First-principles data

When tetragonal (P42/nmc) ZrO2 with Sr on 3.12% of the cation sites and compensating vacancies on 1.56% of the O sites (clamped to the polar phase's (001) plane at +1% biaxial strain, in its own lowest orientation, one quasi-random Zr31SrO63 cell) is calculated with DFT-LDA (remark: not checked against measurements; the tetragonal cell is distorted, and is tetragonal only on average), the shortest axis of the pseudocubic unit cell is 5.025 Å, the intermediate pseudocubic lattice parameter is 5.071 Å and the longest cell edge in the pseudocubic setting is 5.275 Å. We ran r2SCAN meta-GGA on the Fd-3m germanium host with phosphorus impurities at 3.12% occupancy of the Ge site (1.4×10²¹ cm⁻³) (non-SOC calculation, ordered array of neutral impurities, host at its undoped r2SCAN lattice constants, conduction band edge defined at L) (remark: not checked against measurements) and found that its Γ-valley energy relative to the conduction band minimum in the undoped host is -0.062 eV, its doping-induced shift of the Γ valley relative to the conduction band edge is -0.102 eV, its conduction valley offset ΔEΔ from the band edge at k/kX = 0.81 in the undoped crystal is 0.346 eV and its change with doping in the height above the conduction band edge of the valley lying 0.81 of the way from Γ to X is 0.030 eV.